According to HSE, C2 Mg1 O6 Tl2 (R3̄m, #166) has a magnetic moment per atom of 0.00 μB/atom. At the r²SCAN+rVV10 level, β-Ag₂HgI₄ shows a magnetic moment per atom of 0.00 μB/atom. According to r²SCAN, HF (Cmc21) has a magnetic moment per atom of 0.00 μB/atom. According to r²SCAN+rVV10, for one domain at 0 K, Cl2 Hg1 Li2 O1 (Cmc2₁, #36) has a magnitude of the longitudinal piezoelectric coefficient d_33 along c of 23.0 pC/N.